Task: estimate the r²SCAN+rVV10 result for P42/n Zr3Si(100) on Cmc21 SrBi2Ta2O9(100).
Answer: shortest distance across the interface 2.05 Å

Task: estimate the r²SCAN+rVV10 result for Fm-3m Au(110) on P63/mmc SrCuAs(10-10).
Answer: shortest distance across the interface 2.49 Å and interfacial dipole 1.39 eV

Task: estimate the r²SCAN+rVV10 result for Ag(100) (Fm$\bar{3}$m) on a CoGe$_2$(110) (Cmce) substrate.
Answer: shortest distance across the interface 2.59 Å and work function of Ag minus that of CoGe$_2$ -0.28 eV

Q: What does r²SCAN+rVV10 give for NdSb(100) (Fm$\bar{3}$m) on an YBO$_3$(100) (Cmcm) substrate?
A: The shortest distance across the interface is 2.51 Å and the interfacial dipole is 1.48 eV.

Task: estimate the r²SCAN+rVV10 result for Fm-3m NbN(100) on Cc Ga2S3(010).
Answer: shortest distance across the interface 2.51 Å

Task: estimate the r²SCAN+rVV10 result for PtSb(10$\bar{1}$0) (P6$_3$/mmc) on a NaMgF$_3$(010) (Pnma) substrate.
Answer: shortest distance across the interface 3.01 Å and interfacial dipole 0.29 eV

Task: estimate the r²SCAN+rVV10 result for Pnma NiGe(011) on P63mc CdS(10-10).
Answer: shortest distance across the interface 2.33 Å and interfacial dipole -0.20 eV

Q: What does r²SCAN+rVV10 give for TaN(100) (Fm$\bar{3}$m) on a Si(100) (Fd$\bar{3}$m) substrate?
A: The shortest distance across the interface is 1.82 Å and the interfacial dipole is -1.61 eV.